Calculated properties

formula, case, method, remark, result
amorphous In-Ga-Zn-O (In:Ga:Zn = 4:1:1), "O atom (bonded to 2 In and 1 Ga; 3.76 Å from the defect) at interstitial H (charge +1; as a hydroxyl; nearest metals In at 2.5 Å, In at 2.5 Å, In at 2.8 Å, In at 3.0 Å and In at 3.3 Å)", HSE06 on r2SCAN geometries, such values missed their lab check; a learned potential made the glass, ¹⁷O NMR quadrupolar coupling parameter C_Q 6.13 MHz
amorphous oxide of In and Ga in the atomic ratio 1:5, "O atom (bonded to 1 In and 2 Ga; 3.69 Å from the defect) at interstitial H (charge -1; as a hydroxyl; nearest metals Ga at 2.2 Å, Ga at 2.3 Å, In at 2.7 Å, Ga at 3.3 Å and Ga at 3.6 Å)", HSE06 on r2SCAN geometries, "such values missed their lab check; a learned potential made the glass; the structure isn't a minimum in HSE06; it may ionize in a larger cell; metals trap two of the electrons, and in HSE06 such forms are almost never as stable as charge +1", ¹⁷O NMR quadrupolar coupling parameter C_Q 4.22 MHz
amorphous oxide of In and Ga in the atomic ratio 1:2, "O atom (bonded to 1 In and 2 Ga; 2.98 Å from the defect) at interstitial H (charge -1; as H on metal; nearest metals Ga at 1.6 Å, In at 2.1 Å, Ga at 2.8 Å, Ga at 2.8 Å and Ga at 2.8 Å)", HSE06 on r2SCAN geometries, such values missed their lab check; a learned potential made the glass; usually not the lowest form at this charge, ¹⁷O NMR quadrupolar coupling parameter C_Q 5.69 MHz
amorphous In-Ga-Zn oxide (In:Ga:Zn = 2:1:1), "O atom (bonded to 2 In and 2 Zn; 2.58 Å from the defect) at an O vacancy holding one H (charge -1; as H on metal; the missing O was bonded to 3 In and 1 Zn; nearest metals In at 1.8 Å, In at 2.1 Å, Zn at 2.2 Å, In at 2.3 Å and Ga at 3.2 Å)", LAK on r2SCAN geometries, "such values missed their lab check; a learned potential made the glass; it may ionize in a larger cell; metals trap two of the electrons, and in HSE06 such forms are almost never as stable as charge +1", ¹⁷O NMR quadrupolar coupling parameter C_Q -2.56 MHz
amorphous oxide of In and Ga in the atomic ratio 3:1, "O atom (bonded to 3 In; 3.54 Å from the defect) at an O vacancy holding one H (charge +1; as H on metal; the missing O was bonded to 3 In and 1 Ga; nearest metals In at 2.1 Å, Ga at 2.2 Å, In at 2.2 Å, In at 2.5 Å and In at 3.4 Å)", r2SCAN, such values missed their lab check; a learned potential made the glass, ¹⁷O NMR quadrupolar coupling parameter C_Q 4.23 MHz; electric field gradient asymmetry parameter 0.44
glassy In₂O₃, "O atom (bonded to 3 In at 2.08 to 2.17 Å), quenched structure 7, no defects", HSE06 on r2SCAN geometries, such values missed their lab check; a learned potential made the glass, ¹⁷O NMR quadrupolar coupling parameter C_Q 5.84 MHz
amorphous oxide of Ga and Zn in the atomic ratio 1:1, "O atom (bonded to 2 Ga and 1 Zn; 2.82 Å from the defect) at an O vacancy holding one H (charge +1; as H on metal; the missing O was bonded to 1 Ga and 3 Zn; nearest metals Zn at 2.0 Å, Zn at 2.0 Å, Ga at 2.1 Å, Zn at 2.1 Å and Ga at 3.2 Å)", HSE06 on r2SCAN geometries, such values missed their lab check; a learned potential made the glass, ¹⁷O NMR quadrupolar coupling parameter C_Q 5.63 MHz
amorphous InGaZnO4 of low density (5.24 g/cm³), "O atom (bonded to 3 Ga; 3.04 Å from the defect) at an O vacancy with one H 3.9 Å away (charge -1; as H on metal; the missing O was bonded to 2 In and 1 Ga; the metals nearest to the vacant site are In at 1.6 Å, In at 2.0 Å, In at 2.9 Å, In at 3.5 Å and Ga at 3.5 Å)", HSE06 on r2SCAN geometries, "such values missed their lab check; a learned potential made the glass; metals trap two of the electrons, and in HSE06 such forms are almost never as stable as charge +1", ¹⁷O NMR quadrupolar coupling parameter C_Q 5.89 MHz
amorphous oxide of Ga and Zn in the atomic ratio 2:1, "O atom (bonded to 2 Ga and 2 Zn; 3.01 Å from the defect) at an O vacancy (charge 0; the missing O was bonded to 2 Ga and 1 Zn; nearest metals Ga at 1.5 Å, Ga at 1.6 Å, Zn at 1.6 Å, Zn at 3.7 Å and Ga at 3.8 Å)", LAK on r2SCAN geometries, such values missed their lab check; a learned potential made the glass, ¹⁷O NMR quadrupolar coupling parameter C_Q 4.52 MHz
amorphous In-Ga-Zn-O (In:Ga:Zn = 1:4:1), "O atom (bonded to 3 Ga; 3.91 Å from the defect) at interstitial H (charge +1; as a hydroxyl; nearest metals Ga at 2.4 Å, Ga at 2.4 Å, Zn at 2.4 Å, Ga at 2.8 Å and Zn at 3.1 Å)", LAK on r2SCAN geometries, such values missed their lab check; a learned potential made the glass, ¹⁷O NMR quadrupolar coupling parameter C_Q 4.21 MHz
amorphous In-Ga-Zn oxide (In:Ga:Zn = 1:3:6), "O atom (bonded to 1 In, 1 Ga and 1 Zn; 3.62 Å from the defect) at interstitial H (charge +1; as a hydroxyl; nearest metals Ga at 2.2 Å, Zn at 2.3 Å, Zn at 2.3 Å, Zn at 2.7 Å and Zn at 2.8 Å)", LAK on r2SCAN geometries, "such values missed their lab check; a learned potential made the glass; includes a lasting rearrangement of the glass; the sign means little, as η is near 1", ¹⁷O NMR quadrupolar coupling parameter C_Q 3.98 MHz
amorphous In-Ga-Zn oxide (In:Ga:Zn = 10:1:1), "O atom (of a hydroxyl; neighbours In at 2.14 Å (which has 5 O), In at 2.20 Å (6 O); H at 0.977 Å; 0.98 Å from the defect) at interstitial H (charge +1; as a hydroxyl; nearest metals In at 2.6 Å, Ga at 2.7 Å, In at 2.7 Å, In at 3.3 Å and In at 3.4 Å)", r2SCAN, such values missed their lab check; a learned potential made the glass; includes a lasting rearrangement of the glass, ¹⁷O NMR quadrupolar coupling parameter C_Q 7.27 MHz; electric field gradient asymmetry parameter 0.59
amorphous oxide of In and Ga in the atomic ratio 1:1, "O atom (bonded to 1 In and 2 Ga at 1.85 to 2.17 Å), quenched structure 6, no defects", r2SCAN, such values missed their lab check; a learned potential made the glass, ¹⁷O NMR quadrupolar coupling parameter C_Q 3.85 MHz; electric field gradient asymmetry parameter 0.42
amorphous In-Ga-Zn-O (In:Ga:Zn = 2:3:1), "O atom (bonded to 1 In and 2 Ga at 1.90 to 2.14 Å), quenched structure 4, no defects", HSE06 on r2SCAN geometries, such values missed their lab check; a learned potential made the glass, ¹⁷O NMR quadrupolar coupling parameter C_Q 5.89 MHz
amorphous In-Ga-Zn-O (In:Ga:Zn = 5:1:6), "O atom (bonded to 2 In and 2 Zn; 3.25 Å from the defect) at an O vacancy (charge +2; the missing O was bonded to 4 Zn; nearest metals Zn at 2.0 Å, Zn at 2.1 Å, Zn at 2.1 Å, Zn at 2.3 Å and Ga at 3.3 Å)", r2SCAN, such values missed their lab check; a learned potential made the glass, ¹⁷O NMR quadrupolar coupling parameter C_Q 1.04 MHz; electric field gradient asymmetry parameter 0.62
amorphous oxide of Ga and Zn in the atomic ratio 5:1, "O atom (bonded to 3 Ga; 2.62 Å from the defect) at interstitial H (charge -1; as a hydroxyl; nearest metals Zn at 2.5 Å, Ga at 2.5 Å, Zn at 2.6 Å, Ga at 2.8 Å and Ga at 3.0 Å)", r2SCAN, such values missed their lab check; a learned potential made the glass; metals trap two of the electrons, ¹⁷O NMR quadrupolar coupling parameter C_Q 5.15 MHz; electric field gradient asymmetry parameter 0.66